GGA-PBEsol gives the band of the O-H stretch of weakly hydrogen-bonded OH bonded to Si (the higher in wavenumber of 2 such; one mode per cell) at the reacting site after the step O-SiMe3* + MoO2Cl2 → O-MoO2Cl* + SiMe3Cl (earlier: SiMe3(NMe2) binds at O-H and loses NMe2 as HNMe2) on Q³ α-cristobalite SiO2(101) surface (4.9 SiOH nm⁻²) (1.6 nm² cell) (remark: the product may have lower forms) a mean bond length ⟨r⟩ of the stretching bonds of 0.978 Å.
rev-vdW-DF2 gives the band of the Si-O stretch of O bonded to Ga and Si (mixed with the Ga-O stretch of O bonded to Ga and Si; one mode per cell) at the reacting site before the step O-SiH2(NHtBu)* + H2O → O-SiH2(OH)* + tBuNH2 (earlier: SiH2(NHtBu)2 binds at O-H and loses NHtBu as tBuNH2) on a-InGaZnO4 (6.9 OH/nm²) (1.2 nm² cell) (remark: one small patch, and a learned potential made the glass) a mean bond length ⟨r⟩ of the stretching bonds of 1.639 Å.